Computed values

r2SCAN+rVV10 gives the (010) surface of Co2Ge3 in C2/c (9.9 Å film) a WF of 4.6 eV. DFT (LDA) gives Sn replacing Si in beta-NaFeO2-type MgSiN<sub>2</sub> (sublattice concentration 1/8) (remark: doubtful: it includes the strain energy of another functional's geometry) a substitution energy of 4.1 eV. r2SCAN+D3(BJ)-ATM predicts that a neutral vacant Cd site in ZnCdO<sub>2</sub> in I-42d (vs. pure elements, 32 atoms/cell) has an energy of formation of 5.0 eV. HISS gives Ca3PtGa3Sn2 in P31m a density of states N(E) averaged over approximately E<sub>F</sub> ± 0.4 eV of 0.263 states/eV per atom.